Calculated properties

Compound; Symmetry; Case; Theory; Electronic DOS in a window of about ±0.2 eV centered on the Fermi energy [states/eV per atom]
intermetallic La₂HfZrPt₂; Ibam, orthorhombic; (001) surface plane, 4.7 Å slab; r²SCAN+SOC; 1.164
ScGe₃ (scandium germanide); Cmcm, orthorhombic; (001) surface plane, 9.5 Å slab; r²SCAN+SOC; 0.458